Calculated properties

amorphous Al2O3 with 7.2 OH per nm², surface O atom (bonded to 2 Al; 2.7 Å below the adsorbate-free surface's top heavy atom) beside reacted OH (turned into H2O (with H from the slab, on Al)), coverage 0.90 per nm² by r²SCAN+rVV10 (remark: one small patch, and a learned potential made the glass; the surface is metastable, as it has a lower form; other products may be lower) -> O-Al bond length (min) 1.86 Å, longest O–Al bond length 1.89 Å
interstitial H in amorphous Sn-Zn oxide (Sn:Zn = 1:1), 155-atom sample no. 4 by HSE06 + transition-state theory with r²SCAN prefactors (remark: a learned potential made the glass; the activation energy is too high, to judge by measurements on In-Ga-Zn oxides) -> Arrhenius E_a of defect diffusivity D, charge +1, 100–400 °C 1.18 eV, log10 of the diffusion pre-exponential factor D_0 in cm²/s, charge state +1, 100 to 400 °C -1.9
all-amorphous HfO2-on-InGa3Zn2O8 stack, added F atom (bonded to 2 Hf at 2.14 to 2.16 Å with an angle of 100°; 0.5 Å into the amorphous HfO2 from the interface) at an O vacancy with added 2 F (charge 0; 0.2 Å into the amorphous HfO2 from the interface) in a stack by HSE06 ΔSCF (remark: atoms' shifts narrowly missed their lab check; one small model of the interface; includes a wider rearrangement of the stack; a lower structure may be missing) -> core-level F 1s binding energy (on a scale that puts the mean O 1s line of the amorphous HfO2 at 531 eV, calibrated to one measured line of each element) 686.30 eV
P occupying a lattice site of Si with additional H near the interface between a film of Al2O3 and its Si(001) substrate, depth 3.2 Å in the Si, upper (001) face against Al2O3, interface 1 by HSE06 (remark: one site in one model; includes a wider rearrangement of the stack; the passivant doesn't stay bonded at the defect; not checked against measurements) -> energy gained on binding a free hydrogen atom when the Fermi level lies at the valence band maximum of silicon 1.15 eV, hydrogen binding energy referenced to the free atom for a Fermi level in the middle of the silicon band gap (positive when bound) 1.53 eV, E_b vs. free H atom (E_F = E_C of Si, positive if bound) 2.09 eV
the gas-phase insertion WOCl4 + SiHCl → WO(SiHCl2)Cl3 by PW6B95-D3(BJ)//ωB97X-D3(BJ) (remark: the same calculation in ωB97M-V missed its lab check on transition metals' reaction enthalpies) -> enthalpy of reaction at 298 K -219.6 kJ/mol
RuTi (Pm-3m), Hf migration by the vacancy mechanism, on Ti's site, paired with a vacancy of Ti by r2SCAN -> Q_Bader(Hf), lowest-energy state 1.52 e, magnetic moment of Hf in the lowest-energy state 0 Bohr magnetons, relaxation volume in the lowest-energy state -1.1 Å^3, closest Hf-Ru contact in the lowest-energy structure 2.66 Å, closest Hf-Ti contact in the lowest-energy structure 3.09 Å
gaseous dmap⁺, singlet, rearranged, cation of: 1-dimethylamino-2-propoxyl radical by ωB97X-D3(BJ) -> Hirshfeld partial charge on oxygen -0.20 e
amorphous oxide of In and Ga in the atomic ratio 1:2, Ga atom (neighbours O at 1.81, 1.87, 1.92, 2.08 and 2.08 Å; nearest metal In at 3.06 Å; 2.73 Å from the defect) at interstitial H (charge +1; as a hydroxyl; nearest metals In at 2.5 Å, In at 2.5 Å, In at 2.7 Å, Ga at 2.7 Å and Ga at 2.7 Å) by r2SCAN (remark: not checked against measurements; a learned potential made the glass; without the cell's charged background, about 0.2 eV higher per unit of positive charge; with the core hole its sign may differ) -> initial-state Ga 1s core-level binding energy shift relative to the Ga average in the defect-free film 0.07 eV, initial-state Ga 1s core-level shift (CLS) from the same atom's binding energy in the pristine structure 0.33 eV
amorphous ZrO2 with one added Co atom, q = +3, average of the lowest-energy sites of the cells by r2SCAN (remark: this method missed its lab check; a learned potential made the glass) -> nearest-neighbor distance of Co 1.82 Å
the gas-phase ligand exchange WHCl5 + BH3 → WH2Cl4 + BH2Cl by transition-state theory with Eckart tunneling on r²SCAN-D4//ωB97X-D3(BJ) (ωB97X-V for some structures) (remark: not checked against measurements; in ωB97M-V at 300 °C it's limited by collisions, so only an upper bound; overstated, as the saddle lies below the reactants; another path may be far faster) -> common logarithm of the high-pressure limiting rate coefficient in cm³ molecule⁻¹ s⁻¹ at 100 °C -9.2, common logarithm of the high-pressure limiting rate coefficient in cm³ molecule⁻¹ s⁻¹ at 200 °C -9.2, common logarithm of the high-pressure limiting rate coefficient in cm³ molecule⁻¹ s⁻¹ at 300 °C -9.1, common logarithm of the high-pressure limiting rate coefficient in cm³ molecule⁻¹ s⁻¹ at 400 °C -9.2
HfO2:(Y,Ta) in the polar Pca2₁ phase, on 6.25% and 6.25% of cation sites respectively, (001) film, -2% biaxial strain, Hf28Y2Ta2O64 SQS cell, homogeneous polarization switching via the tetragonal phase by LDA (remark: not checked against measurements) -> energy barrier for polarization reversal 63.7 meV per formula unit, relative energy of the reversed state (initial state = 0, dopants not redistributed) -3.8 meV per formula unit, switched charge density along c divided by two (P_s) 61.4 μC/cm2
HF-assisted H2O2 oxidation of the Si–H bond in Si(SiH3)(OH)2-H in water (Si cluster model), nonconcerted oxidation, 3 additional explicit H₂O, 1 M preformed etchant complex by LC-ωPBE-D3(BJ)/SMD//B3LYP-D4 (remark: this method missed its lab check) -> Δ‡G at 25 °C (greatest increase from the reactants or any preceding local minimum) 131.5 kJ/mol, log₁₀(k_TST/s⁻¹) per bond (25 °C, [preassociated etchant] = 1 M) -10.3
post-reaction complex for the gas-phase ligand metathesis GaHF2 + SiH4 → GaH2F + SiH3F, 2S+1 = 1 by ωB97M-V//ωB97X-D3(BJ) (remark: not checked against measurements) -> relative enthalpy at 298 K (vs. separated reactants) -77.9 kJ/mol
amorphous oxide with a metal composition of In:Ga:Zn = 2:3:1, O atom (bonded to 2 Ga; to 1 In and 2 Ga without the defect; 1.41 Å from the defect) at interstitial H (charge -1; as a hydroxyl; nearest metals Ga at 2.4 Å, Ga at 2.5 Å, In at 2.6 Å, Ga at 2.8 Å and In at 3.2 Å) by r2SCAN (remark: not checked against measurements; a learned potential made the glass; the structure isn't a minimum in HSE06; metals trap two of the electrons, and in HSE06 such forms are almost never as stable as charge +1; without the cell's charged background, about 0.2 eV higher per unit of positive charge; with the core hole its sign may differ) -> initial-state O 1s core-level binding energy shift relative to the O average in the defect-free film -0.43 eV, initial-state O 1s core-level shift (CLS) from the same atom's binding energy in the pristine structure -0.46 eV
Ti (P63/mmc), lithium impurity atoms dissolved by RPBE on r²SCAN geometries (remark: the same calculation in r2SCAN missed its lab check on differences between solutes; this route is in doubt) -> equilibrium activation energy for diffusion by the vacancy mechanism, relative to its most stable site 2.54 eV
gaseous InHCl2, name: dichlorohydridoindium by G0W0@ωB97X-D3(BJ)//ωB97X-D3(BJ) -> negative of the energy of occupied level 1 relative to vacuum, counted from the highest, degenerate levels grouped 11.5 eV